Computed values

| Formula | Space group | Case | Method | Remark | Result |
|---|---|---|---|---|---|
| PbZrTi2O7 | P21/m | - | MACE-MPA-0 (machine-learned potential) | without LO-TO splitting | top zone-centre optical mode 788 cm⁻¹ |
| Ru$_{4}$Cu | Immm, no. 71 | - | DFT-r2SCAN | - | mass per unit volume 11.70 g/cc; avg. NN distance r$_{NN}$ 2.593 Å; lattice parameter a 2.692 Å; b-axis lattice constant 3.726 Å; cell parameter along the c axis 13.24 Å; average Cu-site bond length (12 nearest neighbors) 2.651 Å |
| Ti$_{2}$ScN | R-3m, no. 166 | - | DFT-HSE06 | - | lowest zone-center optical phonon frequency (negative if imaginary) 121.0 cm⁻¹ |
| Au5Cu3 | I4mm | at 4 GPa | r2SCAN+SOC | - | DOS near E$_{F}$ (about ±0.2 eV) 0.268 states/eV per atom |
| W$_{3}$VS$_{8}$ | P-6m2, no. 187 | - | r2SCAN+D3(BJ) | - | magnetic moment per atom 0.08 μB per atom |
| MnFe$_{2}$PtPd$_{2}$ | P4mm, no. 99 | - | MACE-MPA-0 (machine-learned potential) | - | Voigt–Reuss–Hill shear modulus 70.37 GPa; E$_{Hill}$ 184.8 GPa; C11 258.6 GPa; C12 82.10 GPa; C13 143.1 GPa; C33 234.0 GPa |
| Ni$_{4}$CoAl$_{5}$ | P4/mmm, no. 123 | - | SevenNet-0 (machine-learned potential) | - | lowest zone-center optical phonon frequency (negative if imaginary) 73.91 cm⁻¹ |
| Ca$_{2}$TaPt$_{4}$Si$_{3}$ | P-4m2, no. 115 | - | DFT-r2SCAN | - | bulk elastic modulus 143 GPa |
| Ta5Al | C2/m | at 3 GPa | r2SCAN+SOC | - | DOS near E$_{F}$ (about ±0.2 eV) 0.766 states/eV per atom |
| PdFe$_{5}$B$_{2}$ | Immm, no. 71 | - | DFT-HSE06 | doubtful: it relaxed to a cell whose proportions differ from the given one's by over 8% | magnetic moment per atom 1.79 μB per atom |
| Rb$_{5}$LiSbAs | R3m, no. 160 | - | LAK | doubtful: it includes the strain energy of another functional's geometry | formation enthalpy -0.46 eV/atom |
| CsCl-type CoSi | Pm-3m | - | r2SCAN+rVV10 | - | mean atomic volume 10.5 Å³/atom |
| Ni$_{7}$Mg | Fm-3m, no. 225 | +0.5% (001) biaxial strain | DFT-PBEsol | - | mass per unit volume 8.259 g/cc; avg. NN distance r$_{NN}$ 2.487 Å; shortest Ni nearest-neighbour distance 2.487 Å; first-shell Ni bond distance (max.) 2.501 Å; out-of-plane strain normal to (001) -0.620 % |
| Mn$_{2}$ZnC | R-3m, no. 166 | - | AM05 | doubtful: it includes the strain energy of another functional's geometry | formation enthalpy -0.08 eV/atom |
| SrPd$_{2}$Si$_{2}$ | P4/nmm, no. 129 | - | DFT-HSE06 | - | mean atomic volume 18.5 Å³/atom |
| ruthenium monophosphide (RuP) | Pnma, no. 62 | - | vdW-DF3-opt2 | - | theoretical bandgap 0.00 eV |